HSE06-D3(BJ)//r²SCAN+rVV10 predicts that the reaction H* + H* → H2(g) (recombinative desorption) at two bonded surface atoms (Ga-H and As-H) on otherwise bare In0.5Ga0.5As(110) (surface supercell of 1.46 nm²) (remark: not checked against measurements; one random arrangement of the alloy) has an overall reaction energy, products separated of 0.13 eV, a reaction energy to the adsorbed products, before desorption of 0.02 eV and an E_des (product) of 0.11 eV. harmonic transition-state theory on rev-vdW-DF2 predicts that the reaction cyclo[C(CH3)(SiH)CHCHCHCH]* → cyclo[C(CH3)(Si)CHCHCHCH]* + H* on Si-terminated ZrSi2(021) (axes c < a < b) (remark: this method missed its lab check on barriers) has a log10 k_fwd (s⁻¹) at 200 °C of 11.6, a log10 k_fwd (s⁻¹) at 300 °C of 12.3, a log10 k_fwd (s⁻¹) at 400 °C of 12.7 and a log10 kb (s⁻¹ per site, unit coverages) at 300 °C of 5.4. ωB97M-V//ωB97X-D3(BJ) predicts that the Al(CH3)2Cl·(CH3)3CNH2 adduct preceding gas-phase protolysis to Al((CH3)3CNH)(CH3)Cl and CH4 (total electron spin 0) (remark: not checked against measurements) has a H − H(separated reactants) at 298 K of -128.4 kJ/mol. r²SCAN ΔSCF on r²SCAN+rVV10 geometries gives a surface W atom (bonded to H and 10 W, and to C of the adsorbate; level with the adsorbate-free surface's top heavy atom) beside intact adsorbed butanal on clean W(110) (at a coverage of 0.88/nm²) (remark: its lab check passed, but had no case like this) an EB(W 4f7/2) (EF = 0, calibrated to one experimental line) of 31.22 eV, an EB(W 4f7/2) − EB(substrate W 4f7/2) of -0.17 eV, an initial-state W 4f7/2 chemical shift referenced to the substrate signal of -0.02 eV and a relaxation contribution to the W 4f7/2 chemical shift with respect to the substrate peak of -0.15 eV. HSE06 + transition-state theory with a kT/h prefactor predicts that a near-interface Si dangling bond with three Si back-bonds at Al2O3/Si(001) (0.5 Å into the Si from interface 2, the lower (001) face of Si against Al2O3, total charge -1, reaction: Si-H + H in a bond of the channel → bare Si + H2) (remark: one path at one site in one model; the bonds that change differ from those named; this method missed its lab check) has a decadic logarithm of the forward rate constant in 1/s, corrected for zero-point energy, at 125 °C of 0.2, a decadic logarithm of the forward rate constant in 1/s, corrected for zero-point energy, at 400 °C of 5.7, a common logarithm of the zero-point-corrected back-reaction rate in s⁻¹ at 125 °C of 0.9 and a common logarithm of the zero-point-corrected back-reaction rate in s⁻¹ at 400 °C of 6.1. PBEsol on HSE06 geometries predicts that an O vacancy with added N (charge +1; 1.6 Å into the amorphous SiO2 from the interface; nearest its centre are N at 0.0 Å, O at 1.5 Å and Si at 1.7 Å) in a stack of model 2 of an amorphous SiO2 film on amorphous InGaZnO4 (remark: atoms' shifts narrowly missed their lab check; one small model of the interface) has a defect-induced initial-state O 1s binding-energy shift for one atom 2.7 Å from the defect center (higher-valued of 2 site types at that distance) of 0.91 eV, an initial-state Si 2p XPS shift produced by the defect at a single atomic site 2.7 Å from its center of 1.21 eV, an initial-state O 1s XPS shift produced by the defect at a single atomic site 2.9 Å from its center of 0.86 eV, an initial-state O 1s XPS shift produced by the defect at a single atomic site 3.0 Å from its center of 0.50 eV, an initial-state O 1s XPS shift produced by the defect at a single atomic site 3.1 Å from its center of 0.24 eV and an initial-state Si 2p XPS shift produced by the defect at a single atomic site 3.3 Å from its center of 0.46 eV. HISS gives a Ti atom occupying a Zr lattice site (TiZr) in monoclinic zirconium oxide (P2_1/c) (spin magnetic moments of 1 and 2 μB in charge states -1 and -2, respectively) (remark: the host also self-traps holes; such values missed their lab check) a FWHM at 0 K of the luminescence from hole capture by a centre of charge -2 of 0.61 eV. r²SCAN+rVV10 gives a C atom (in a molecule with no bond to the surface; bonded to H, 2 C and Hf; one of 10 alike) of intact adsorbed HfCp2Cl2 on hydroxylated α-cristobalite SiO2(101) (single silanols, 4.9 OH/nm²) (at a coverage of 0.61/nm²) a carbon–hydrogen bond length of 1.08 angstrom, a smallest bond length d(C–C) of 1.41 angstrom, a longest C-C bond distance of 1.42 angstrom, a carbon–hafnium bond length of 2.49 angstrom and a height z (z = 0 at the top heavy atom of the adsorbate-free surface) of 4.8 angstrom. HSE06 + one-dimensional multiphonon theory gives a Mg atom occupying a Ga lattice site paired with a Be atom occupying a Ga lattice site (MgGa–BeGa) in wurtzite gallium(III) nitride (spin magnetic moments of 1 and 0 μB in charge states -1 and -2, respectively) (remark: the pair isn't bound at some charges; other routes probably dominate; such values missed their lab check badly, and real capture can be far faster) an electron-capture cross section of the -1 charge state at 300 K, direct multiphonon process of 1.3e-24 cm², an electron-capture cross section of the -1 charge state at 450 K, direct multiphonon process of 2.6e-23 cm² and a direct multiphonon rate coefficient for electron capture at T = 300 K into the defect with initial charge q = -1 of 3.5e-17 cm³/s. r²SCAN on HSE06 geometries gives a N atom occupying an O lattice site paired with a N atom occupying an O lattice site (NO–NO) in magnesia (Fm-3m) (charge -1, spin 1/2, about D2h symmetry, nucleus: O with 6 Mg at 2.08 to 2.14 Å, 3.02 Å from the atom with the most spin, mean of 8 alike) (remark: in a test radical the isotropic part was over 25% off the all-electron value) an isotropic hyperfine interaction with the oxygen-17 nucleus of -0.71 MHz and a ¹⁷O anisotropic HFCC A_aniso (A∥ = A_iso + 2A_aniso) of -0.94 MHz. transition-state theory with Eckart tunneling on CCSD(T)//ωB97X-D3(BJ) predicts that the gas-phase protolysis SiCl4 + CH3SH → SiCl3SCH3 + HCl (remark: the same calculation in ωB97M-V missed its lab check on rates) has a common logarithm of the high-pressure limiting rate coefficient in cm³ molecule⁻¹ s⁻¹ at 100 °C of -33.7, a common logarithm of the high-pressure limiting rate coefficient in cm³ molecule⁻¹ s⁻¹ at 200 °C of -29.5, a common logarithm of the high-pressure limiting rate coefficient in cm³ molecule⁻¹ s⁻¹ at 300 °C of -26.8 and a common logarithm of the high-pressure limiting rate coefficient in cm³ molecule⁻¹ s⁻¹ at 400 °C of -24.8. transition-state theory on rev-vdW-DF2//r²SCAN+rVV10 predicts that the reaction O-InMe2* + O3 → O-InMe(CH2-OOOH)* (oxidant's insertion; following O-H* + InMe3 → O-InMe2* + CH4; the grafted In is bonded to one O and one OH of the surface) on hydroxylated cubic bixbyite In2O3(111) with 3.4 bridging OH groups per nm² (surface supercell of 1.78 nm²) (remark: not checked against measurements; a higher saddle may lie on the way; a lower path may exist; one determinant describes ozone poorly) has a log10 k_ads→TS (k in s⁻¹) at 300 °C of 8.0 and a log10 k_ads→TS (k in s⁻¹) at 400 °C of 8.9.